{"formula": "baddeleyite-type hafnium(IV) oxide", "case": "V_O–H_i pair, on the O site with 3 Hf neighbours at a mean 2.08 Å, net spin 1 μB at charge +2 and 0 μB at charge +1, in a metastable form at charge +2", "xc": "HISS + one-dimensional multiphonon theory with HSE06 coupling", "remark": "one charge is never the lowest (negative U); the pair isn't bound at some charges; the carrier changes its orbital on the way; the host also self-traps holes; such values missed their lab check badly, and real capture can be far faster", "direct NMP hole capture cross section, 300 K, charge state +1 [cm²]": 4.8e-18}